DFT results

Formula; Symmetry; Method; Result
C13H13NOS; P2_1, No. 4; r2SCAN+rVV10; "E_above_hull 200 meV per atom; crystal binding energy relative to isolated atoms 4.93 eV atom⁻¹; density 1.35 g/cm3"
Sc2MgIn9; P4/mmm; DFT (r2SCAN); "bandwidth of hyperbolic dispersion 0.00 eV; mean interband ε″ (800–2500 nm) 63"
B1 Ca1 Ir1; Cmce, No. 64; DFT (r2SCAN); "principal component of the electric field gradient at the calcium site -2.58 ×10²¹ V/m²; asymmetry parameter η of the Ca EFG tensor 0.40; size of the Ca NMR quadrupolar coupling CQ 2.55 MHz; maximum calcium nuclear quadrupole resonance (NQR) frequency 0.537 MHz; principal component of the electric field gradient at the boron site -2.04 ×10²¹ V/m²; asymmetry parameter η of the B EFG tensor 0.93"
Ba1 Ga12 Zn6; R-3m, No. 166; DFT (r2SCAN); "ε2^inter(3 eV) 11; ε2^inter(5 eV) 2.8"
Ca2 Cr1 O6 W1; P-1, No. 2; r2SCAN+U; "K/G 2.41; longitudinal acoustic velocity 6.92 km/s; transverse wave speed cT 3.58 km/s; average elastic wave velocity vm 4.01 km/s; Debye temperature θD 529 K; amorphous limit of the lattice thermal conductivity 1.5 W/(m·K)"
K2 Mg1 Pu2 Se6; C2/m, No. 12; r2SCAN+rVV10; saturation magnetisation μ_0M_s 0.28 T
F12 K4 Na1 Zn3; Im-3m, No. 229; DFT (r2SCAN); DOS(EF) 0.31 per eV per atom
In1 Se8 Zr4; R-3m, No. 166; r2SCAN+rVV10; "average Bader charge of In 0.85 e; average Bader charge of Zr 1.95 e; average Bader charge of Se -1.08 e"
Cu1 Pt2 Sn4; R-3m, No. 166; DFT (r2SCAN); "average Bader charge of Pt -1.25 e; average Bader charge of Cu -0.03 e; average Bader charge of Sn 0.63 e"
PdAg4Au5; P4/mmm; DFT (r2SCAN); DOS(EF) 0.30 per eV per atom
Co3 Ni1; Cmmm, No. 65; DFT (r2SCAN); magnetic moment on the nickel atom 0.75 μB
PdSn2Cl6; P21/c; r2SCAN+rVV10; calculated Eg 1.6 eV
Ge1 K1 Rb1 S1 Se2; C2/m, No. 12; r2SCAN+rVV10; "⟨V_Bader⟩(Rb) 29.5 Å^3; ⟨V_Bader⟩(K) 22.1 Å^3; ⟨V_Bader⟩(Ge) 14.8 Å^3; ⟨V_Bader⟩(Se) 43.1 Å^3; ⟨V_Bader⟩(S) 33.9 Å^3"
ZrTi2Ni2Pd2As4; Pm; DFT (r2SCAN); "partial DOS of Zr 4d states at EF per eV and Zr atom 0.20; partial DOS of Ti 3d states at EF per eV and Ti atom 0.42; partial DOS of Ni 3d states at EF per eV and Ni atom 0.18; partial DOS of Pd 4d states at EF per eV and Pd atom 0.070; partial DOS of As 4s states at EF per eV and As atom 0.005; partial DOS of As 4p states at EF per eV and As atom 0.070"
Mg5Pd; P4/mmm; DFT (r2SCAN); "spectral reflectance R(λ) at 450 nm 85 %; spectral reflectance R(λ) at 550 nm 85 %; spectral reflectance R(λ) at 633 nm 86 %; spectral reflectance R(λ) at 650 nm 86 %"
Hg1 O3 Pb3; R-3, No. 148; r2SCAN+rVV10; "average Bader charge of Pb 1.25 e; average Bader charge of Hg -0.07 e; average Bader charge of O -1.22 e"
Al3 Pt1 Y2; R-3m, No. 166; DFT (r2SCAN); atomic volume 19 A^3/atom
Co1 I1 K1 O6; P312, No. 149; hybrid DFT (HSE06); maximum absolute site-projected moment within Co spheres 0.90 μB
Ba1 Cs1 O4 V1; Pnma, No. 62; DFT (r2SCAN); "me* (DOS) 11 m_0; conduction band effective density of states Nc at room temperature 9.7e+20 cm⁻³; energy offset of the second conduction band from the first 0.00 eV; effective mass of a hole (m*h) 5.8 m_0; hole density-of-states effective mass 8.6 m_0; effective DOS Nv (T = 300 K) 6.3e+20 cm⁻³"
Al1 H2 K1 Ni3 O12 Si3; P1, No. 1; hybrid DFT (HSE06); calculated Eg^dir 4.56 eV
zinc orthosilicate; Pnma, No. 62; DFT (r2SCAN); "mh* along b 2.0 m_0; hole effective mass along c 2.8 m_0; a-axis hole effective mass 3.9 m_0"
Au1 Hf1 Nb1 Zr1; P4mm, No. 99; DFT (r2SCAN); "⟨V_Bader⟩(Hf) 16.3 Å^3; ⟨V_Bader⟩(Zr) 16.0 Å^3; ⟨V_Bader⟩(Nb) 21.3 Å^3; ⟨V_Bader⟩(Au) 25.3 Å^3"
K2(HCO3)F·H2O; P2_1/m, No. 11; DFT (r2SCAN); formation energy per atom -1.7 eV atom⁻¹
Al2 Au4 Ca3; C2/m, No. 12; DFT (r2SCAN); "5d orbital population per Au atom (occupied states) 9.7; occupied Au 5d band centre relative to EF -4.99 eV; 3p orbital population per Al atom (occupied states) 2.7; occupied Al 3p band centre relative to EF -2.80 eV"